First-principles data

[HSE06] Na₂C₂O₄ (P2₁/c): computed energy gap = 5.13 eV
[r2SCAN] TiMnGe (Pnma): calculated density = 6.42 g/cm3, energy relative to the most stable decomposition products = 30 meV atom⁻¹, cohesive energy per atom = 4.48 eV/atom, DOS at EF = 0.22 per eV per atom
[r2SCAN] (110) LiRuAlSi surface (F4̄3m): r2SCAN molecular adsorption energy of H₂ = -0.13 eV
[HSE06] CsSrDySe3 (P21/c) (remark: 4f levels left out): computed minimum direct band gap = 2.98 eV, computed E_gap with SO coupling = 2.85 eV
[r2SCAN] BiScSiO₅ (P2₁/c): volume = 13.4 Å^3/atom
[HSE06] ZnSnSbP (Cc): computed energy gap = 0.93 eV
[r2SCAN+rVV10] GdBi17Te17Se18S (P1), (100) surface (remark: may be polar): surface energy σ = 0.37 J/m²
[r2SCAN] Ru₃Nb₄O₁₄ (P4₂/mnm) (remark: the magnetic order is undecided): magnetization M = 0.10 μ_B/atom
[r2SCAN] ordered Hf₀.₅Zr₀.₅AlCN (R3̄m): calculated density = 6.41 g/cm3, energy relative to the most stable decomposition products = 265 meV atom⁻¹, cohesive energy per atom = 6.58 eV/atom
[GW (G0W0@r2SCAN)] cubic Sr2Si (Fm-3m), start: r²SCAN: computed energy gap = 1.00 eV
[r2SCAN+rVV10] AlCrS₃ (P3m1) (remark: the magnetic order is undecided): maximum local magnetic moment = 2.78 μB, saturation magnetization = 0.36 T, ferromagnetic stabilization energy relative to the lowest competing magnetic order = 0.0 meV per magnetic atom
[r2SCAN+rVV10] Na₄W₅S₂₀ (P1): calculated density = 4.14 g/cm3, cohesive energy per atom = 4.44 eV/atom
[a learned potential, on slabs that it relaxed and DFT didn't] In₂Ti₄O₉ (P1̄): ⟨γ⟩_Wulff (MLIP-relaxed slabs, not DFT-relaxed) = 0.41 J/m², area fraction of the dominant facet family in the Wulff shape (MLIP-relaxed slabs, no DFT relaxation) = 62 %, Wulff shape flatness (MLIP-relaxed slabs, no DFT relaxation) = 3.44, elongation of the equilibrium crystal shape from slabs relaxed with a machine-learned potential rather than DFT = 1.08, Wulff shape sphericity (MLIP-relaxed slabs, no DFT relaxation) = 0.68
[r2SCAN] BaAgCuSiSe₄ (I4̄): calculated density = 5.41 g/cm3, energy relative to the most stable decomposition products = 23 meV atom⁻¹, cohesive energy per atom = 3.86 eV/atom
[r2SCAN+U+rVV10] TiRuO₃ (R3̄): calculated density = 6.32 g/cm3, energy relative to the most stable decomposition products = 236 meV atom⁻¹
[evGW0 from r2SCAN] Sn₂GeO₆ (P4₂/mnm): lowest direct quasiparticle bandgap at the evGW₀ level = 3.71 eV